Calculated properties

According to LAK on r2SCAN geometries, an O atom (bonded to 2 Ga and 1 Zn; 2.54 Å from the defect) at interstitial H (charge -1; as H on metal; nearest metals Zn at 1.7 Å, Ga at 1.7 Å, Zn at 2.8 Å, Ga at 3.1 Å and Ga at 3.1 Å) in Ga-Zn-O in the amorphous phase (Ga:Zn at. ratio 5:1) (remark: such values missed their lab check; a learned potential made the glass; usually not the lowest form at this charge) has a C_Q (e²qQ/h) of ¹⁷O of 5.05 MHz.

At the r²SCAN level, an O atom (neighbours Ga at 1.80 Å (which has 4 O), Ga at 1.85 Å (4 O), Zn at 2.11 Å (4 O); 2.68 Å from the defect) at an O vacancy holding one H (charge -1; as H on metal; the missing O was bonded to 2 Ga and 1 Zn; nearest metals Ga at 1.4 Å, Ga at 2.1 Å, Zn at 2.6 Å, Ga at 2.9 Å and Ga at 3.1 Å) in amorphous multicomponent oxide with In, Ga and Zn cations in a mole ratio of 1:2:1 (remark: such values missed their lab check; a learned potential made the glass; it may ionize in a larger cell; metals trap two of the electrons, and in HSE06 such forms are almost never as stable as charge +1) shows a C_Q (e²qQ/h) of ¹⁷O of 5.75 MHz and an asymmetry ηQ of the quadrupole coupling tensor of 0.37.

At the LAK on r2SCAN geometries level, an O atom (bonded to 4 Zn; 2.50 Å from the defect) at interstitial H (charge +1; as a hydroxyl; nearest metals Zn at 2.2 Å, Zn at 2.4 Å, Zn at 2.4 Å, Zn at 2.7 Å and In at 2.7 Å) in In-Zn-O in the amorphous phase (In:Zn at. ratio 1:5) (remark: such values missed their lab check; a learned potential made the glass; includes a lasting rearrangement of the glass) shows a C_Q (e²qQ/h) of ¹⁷O of 2.53 MHz.

According to r²SCAN, an O atom (bonded to 3 In and 1 Ga; to 2 In and 1 Ga without the defect; 2.21 Å from the defect) at interstitial H (charge -1; as H on metal; nearest metals Ga at 1.8 Å, In at 1.9 Å, Ga at 2.5 Å, Ga at 2.9 Å and Ga at 3.1 Å) in amorphous In-Ga oxide (In:Ga = 2:1) (remark: such values missed their lab check; a learned potential made the glass; usually not the lowest form at this charge) has a C_Q (e²qQ/h) of ¹⁷O of -2.28 MHz and an asymmetry ηQ of the quadrupole coupling tensor of 0.68.

According to r²SCAN, an O atom (bonded to 2 In and 2 Zn; 3.81 Å from the defect) (the higher in coupling of 2 such) at an O vacancy (charge +2; the missing O was bonded to 1 In, 1 Ga and 1 Zn; nearest metals Zn at 1.8 Å, Ga at 2.0 Å, In at 2.6 Å, In at 3.3 Å and In at 3.4 Å) in amorphous multicomponent oxide with In, Ga and Zn cations in a mole ratio of 3:1:2 (remark: such values missed their lab check; a learned potential made the glass; the structure isn't a minimum in HSE06) has a C_Q (e²qQ/h) of ¹⁷O of -2.40 MHz and an asymmetry ηQ of the quadrupole coupling tensor of 0.79.

At the LAK on r2SCAN geometries level, an O atom (neighbours Ga at 1.91 Å (which has 4 O), In at 2.20 Å (5 O), In at 2.30 Å (6 O), In at 2.50 Å (6 O); 2.46 Å from the defect) at an O vacancy holding one H (charge +1; as H on metal; the missing O was bonded to 2 In and 1 Ga; nearest metals In at 2.0 Å, Ga at 2.0 Å, In at 2.1 Å, Ga at 3.2 Å and Zn at 3.6 Å) in amorphous multicomponent oxide with In, Ga and Zn cations in a mole ratio of 2:1:2 (remark: such values missed their lab check; a learned potential made the glass; includes a lasting rearrangement of the glass) shows a C_Q (e²qQ/h) of ¹⁷O of -2.36 MHz and an asymmetry ηQ of the quadrupole coupling tensor of 0.36.

According to HSE06 on r2SCAN geometries, an O atom (neighbours Ga at 1.85 Å (which has 4 O), Zn at 1.93 Å (4 O), In at 2.12 Å (4 O); 2.63 Å from the defect) at an O vacancy (charge +2; the missing O was bonded to 2 Ga; nearest metals Ga at 1.6 Å, Ga at 2.7 Å, Zn at 2.8 Å, Ga at 3.1 Å and In at 3.5 Å) in amorphous In-Ga-Zn oxide (In:Ga:Zn = 1:3:2) (remark: such values missed their lab check; a learned potential made the glass; includes a lasting rearrangement of the glass) has a C_Q (e²qQ/h) of ¹⁷O of 6.26 MHz and an asymmetry ηQ of the quadrupole coupling tensor of 0.13.

According to r²SCAN, an O atom (bonded to 1 Ga and 2 Zn; to 1 In, 1 Ga and 1 Zn without the defect; 3.77 Å from the defect) at an O vacancy (charge +2; the missing O was bonded to 2 Ga and 2 Zn; nearest metals Zn at 2.1 Å, Ga at 2.5 Å, Zn at 2.5 Å, Ga at 3.3 Å and Ga at 3.3 Å) in amorphous multicomponent oxide with In, Ga and Zn cations in a mole ratio of 1:3:6 (remark: such values missed their lab check; a learned potential made the glass; includes a lasting rearrangement of the glass) has a C_Q (e²qQ/h) of ¹⁷O of 4.54 MHz and an asymmetry ηQ of the quadrupole coupling tensor of 0.68.

At the LAK on r2SCAN geometries level, an O atom (bonded to 2 In and 1 Ga at 1.82 to 2.13 Å) in In-Ga-O in the amorphous phase (In:Ga at. ratio 3:1) (non-defective cell, melt-quench realization 7) (remark: such values missed their lab check; a learned potential made the glass) shows a C_Q (e²qQ/h) of ¹⁷O of 5.04 MHz.

At the r2SCAN with semicore states level, an O atom (bonded to 3 In and 1 Zn at 2.00 to 2.42 Å) in In-Zn-O in the amorphous phase (In:Zn at. ratio 5:1) (non-defective cell, melt-quench realization 7) (remark: such values missed their lab check; a learned potential made the glass) shows a C_Q (e²qQ/h) of ¹⁷O of -3.47 MHz.

At the LAK on r2SCAN geometries level, an O atom (bonded to 1 In and 3 Zn at 1.96 to 2.12 Å) (the lower in coupling of 2 such) in In-Zn-O in the amorphous phase (In:Zn at. ratio 2:1) (non-defective cell, melt-quench realization 7) (remark: such values missed their lab check; a learned potential made the glass) shows a C_Q (e²qQ/h) of ¹⁷O of -3.08 MHz.

At the r²SCAN level, an O atom (bonded to 2 In and 2 Ga; to 1 In and 2 Ga without the defect; 3.46 Å from the defect) at an O vacancy (charge +2; the missing O was bonded to 2 In and 1 Ga; nearest metals In at 2.3 Å, Ga at 2.7 Å, In at 2.8 Å, Ga at 3.1 Å and Ga at 3.3 Å) in amorphous In-Ga-Zn oxide (In:Ga:Zn = 1:4:1) (remark: such values missed their lab check; a learned potential made the glass) shows a C_Q (e²qQ/h) of ¹⁷O of -3.45 MHz and an asymmetry ηQ of the quadrupole coupling tensor of 0.71.

At the HSE06 on r2SCAN geometries level, an O atom (bonded to 2 In and 1 Ga; 3.54 Å from the defect) at interstitial H (charge +1; as a hydroxyl; nearest metals In at 2.7 Å, In at 2.8 Å, In at 3.0 Å, Ga at 3.2 Å and Ga at 3.3 Å) in InGaZnO4 in a low-density amorphous state at 5.53 g/cm³ (remark: such values missed their lab check; a learned potential made the glass; includes a lasting rearrangement of the glass) shows a C_Q (e²qQ/h) of ¹⁷O of 4.31 MHz.

According to LAK on r2SCAN geometries, an O atom (bonded to 2 In, 1 Ga and 1 Zn; 2.22 Å from the defect) at interstitial H (charge +1; as a hydroxyl; nearest metals Zn at 2.4 Å, In at 2.5 Å, Zn at 2.7 Å, In at 2.7 Å and Ga at 3.0 Å) in amorphous multicomponent oxide with In, Ga and Zn cations in a mole ratio of 2:1:3 (remark: such values missed their lab check; a learned potential made the glass; includes a lasting rearrangement of the glass) has a C_Q (e²qQ/h) of ¹⁷O of -3.52 MHz.

According to r²SCAN, an O atom (bonded to 3 Ga; 2.65 Å from the defect) at interstitial H (charge -1; as a hydroxyl; nearest metals Ga at 2.4 Å, Ga at 2.6 Å, Zn at 2.7 Å, Ga at 2.8 Å and Ga at 2.8 Å) in Ga-Zn-O in the amorphous phase (Ga:Zn at. ratio 1:1) (remark: such values missed their lab check; a learned potential made the glass; metals trap two of the electrons) has a C_Q (e²qQ/h) of ¹⁷O of 5.80 MHz and an asymmetry ηQ of the quadrupole coupling tensor of 0.31.

At the r²SCAN level, an O atom (bonded to 1 In and 3 Zn; 3.14 Å from the defect) at interstitial H (charge -1; as a hydroxyl; nearest metals Zn at 2.5 Å, Zn at 2.6 Å, Zn at 2.7 Å, Zn at 2.7 Å and Zn at 2.8 Å) in In-Zn-O in the amorphous phase (In:Zn at. ratio 1:3) (remark: such values missed their lab check; a learned potential made the glass; it may ionize in a larger cell; metals trap two of the electrons, and in HSE06 such forms are almost never as stable as charge +1; includes a lasting rearrangement of the glass) shows a C_Q (e²qQ/h) of ¹⁷O of 2.26 MHz and an asymmetry ηQ of the quadrupole coupling tensor of 0.81.

According to r²SCAN, an O atom (bonded to 1 In and 2 Ga; to 2 In and 2 Ga without the defect; 2.35 Å from the defect) at an O vacancy (charge +2; the missing O was bonded to 1 In and 2 Ga; nearest metals In at 1.9 Å, Ga at 2.5 Å, Ga at 2.6 Å, Ga at 3.0 Å and Ga at 3.3 Å) in amorphous multicomponent oxide with In, Ga and Zn cations in a mole ratio of 2:3:1 (remark: such values missed their lab check; a learned potential made the glass) has a C_Q (e²qQ/h) of ¹⁷O of 5.08 MHz and an asymmetry ηQ of the quadrupole coupling tensor of 0.34.

According to r²SCAN, an O atom (bonded to 4 In; 2.79 Å from the defect) at an O vacancy with one H 2.6 Å away (charge -1; as H on metal; the missing O was bonded to 2 In and 2 Zn; the metals nearest to the vacant site are Zn at 1.6 Å, In at 1.9 Å, In at 2.1 Å, Zn at 2.5 Å and Zn at 3.5 Å) in amorphous In-Ga-Zn oxide (In:Ga:Zn = 2:1:1) (remark: such values missed their lab check; a learned potential made the glass; metals trap two of the electrons, and in HSE06 such forms are almost never as stable as charge +1) has a C_Q (e²qQ/h) of ¹⁷O of 2.29 MHz and an asymmetry ηQ of the quadrupole coupling tensor of 0.76.

At the LAK on r2SCAN geometries level, an O atom (bonded to 4 Zn at 1.90 to 2.05 Å) in amorphous multicomponent oxide with In, Ga and Zn cations in a mole ratio of 5:1:6 (non-defective cell, melt-quench realization 6) (remark: such values missed their lab check; a learned potential made the glass; the sign means little, as η is near 1) shows a C_Q (e²qQ/h) of ¹⁷O of -2.82 MHz.

At the r²SCAN level, an O atom (bonded to 3 In and 1 Zn; 2.79 Å from the defect) at interstitial H (charge +1; as a hydroxyl; nearest metals Zn at 2.3 Å, Zn at 2.4 Å, Zn at 2.6 Å, In at 2.8 Å and Zn at 3.0 Å) in amorphous In-Ga-Zn oxide (In:Ga:Zn = 5:1:3) (remark: such values missed their lab check; a learned potential made the glass) shows a C_Q (e²qQ/h) of ¹⁷O of 1.80 MHz and an asymmetry ηQ of the quadrupole coupling tensor of 0.52.

At the r²SCAN level, an O atom (bonded to 4 In; 3.81 Å from the defect) at two interstitial H from a split H2 (charge 0; as one H on metal and a hydroxyl; the metals nearest to either H are In at 1.9 Å, In at 2.0 Å, In at 2.5 Å, In at 2.6 Å and In at 2.7 Å) in amorphous multicomponent oxide with In, Ga and Zn cations in a mole ratio of 10:1:1 (remark: such values missed their lab check; a learned potential made the glass) shows a C_Q (e²qQ/h) of ¹⁷O of 3.25 MHz and an asymmetry ηQ of the quadrupole coupling tensor of 0.04.

According to HSE06 on r2SCAN geometries, an O atom (bonded to 2 Ga and 1 Zn; 2.78 Å from the defect) at an O vacancy (charge 0; the missing O was bonded to 1 Ga and 3 Zn; nearest metals Zn at 1.7 Å, Zn at 1.8 Å, Zn at 1.9 Å, Ga at 3.0 Å and Zn at 3.2 Å) in Ga-Zn-O in the amorphous phase (Ga:Zn at. ratio 1:2) (remark: such values missed their lab check; a learned potential made the glass; includes a lasting rearrangement of the glass; the sign means little, as η is near 1) has a C_Q (e²qQ/h) of ¹⁷O of 5.35 MHz.

According to LAK on r2SCAN geometries, an O atom (bonded to 4 In; 2.64 Å from the defect) at an O vacancy holding one H (charge +1; as H on metal; the missing O was bonded to 3 In and 1 Zn; nearest metals In at 2.1 Å, In at 2.2 Å, Zn at 2.6 Å, In at 2.7 Å and Zn at 2.9 Å) in amorphous multicomponent oxide with In, Ga and Zn cations in a mole ratio of 3:1:1 (remark: such values missed their lab check; a learned potential made the glass; the sign means little, as η is near 1) has a C_Q (e²qQ/h) of ¹⁷O of 2.75 MHz.

According to HSE06 on r2SCAN geometries, an O atom (bonded to 1 Ga and 2 Zn; to 1 Ga and 3 Zn without the defect; 2.50 Å from the defect) at an O vacancy (charge +2; the missing O was bonded to 2 Ga and 1 Zn; nearest metals Ga at 1.9 Å, Zn at 2.2 Å, Zn at 3.3 Å, Zn at 3.5 Å and Zn at 3.5 Å) in Ga-Zn-O in the amorphous phase (Ga:Zn at. ratio 1:5) (remark: such values missed their lab check; a learned potential made the glass; includes a lasting rearrangement of the glass) has a C_Q (e²qQ/h) of ¹⁷O of 5.75 MHz.